Simulation summary

GeSb2SeTe3 in R3m | SCAN (remark: doubtful: the gap is so narrow that the bands may be inverted) | hole effective mass (harmonic mean over directions) 0.224 mₑ
ordered InTe0.5Se0.5 in R3m, 2D sheet, number of layers: 2 | r2SCAN+D3(BJ) | hole effective mass (harmonic mean over directions) 2.291 mₑ